first transition state in the aqueous oxidation of the Si-H bond of Si(OSiH3)(SiH3)2-H (a cluster model of silicon's native oxide) by H2O2 with NH3, 3 further explicit waters, etchant at 1 mol/L, its parts already together, multistep oxidation; at this point: Si-O forms and H transfer | B3LYP-D4/C-PCM | length of the Si–H bond to the leaving group 1.483 angstrom | magnitude of the imaginary wavenumber 728 1/cm | Si-O distance (forming bond) 2.579 angstrom | angle between the forming bond and the leaving-group bond 70 °
first intermediate in the aqueous cleavage of the Si-H bond of SiH2(NH2)-H (a cluster model of hydrogen-rich nitride or polysilazane) by OH⁻, 3 further explicit waters, etchant at 1 mol/L, associative path; at this point: adduct | B3LYP-D4/C-PCM | length of the Si–H bond to the leaving group 1.570 angstrom | Si-O bond length (entering group) 1.882 angstrom | angle between the newly bound group and the leaving group at the reaction center 177 °
homogeneous gas reaction in which SiH$_{2}$ClCH$_{3}$ and AlH$_{3}$ swap ligands to yield SiH$_{3}$Cl and AlH$_{2}$(CH$_{3}$) | ωB97X-D3(BJ) | Si-H bond length in the first product (bond formed by the reaction) 1.48 angstrom | Mayer bond order (MBO) of the newly formed Si–H bond in the first product 0.95 | Hirshfeld charge q(Si) in the first product 0.34 e | newly formed Al–C bond distance in product 2 1.95 angstrom | Mayer bond order of the second product's new aluminum–carbon bond 1.07 | Hirshfeld atomic charge of Al in the second reaction product 0.52 e
intermediate in the aqueous cleavage of the Si-H bond of Si(GeH3)3-H (a cluster model of SiGe) by F⁻ with NH4⁺, 3 further explicit waters, etchant at 1 mol/L, its parts already together, associative path; at this point: adduct | B3LYP-D4/C-PCM | length of the Si–H bond to the leaving group 1.490 angstrom | Si-F bond length (entering group) 1.858 angstrom | angle between the newly bound group and the leaving group at the reaction center 88 °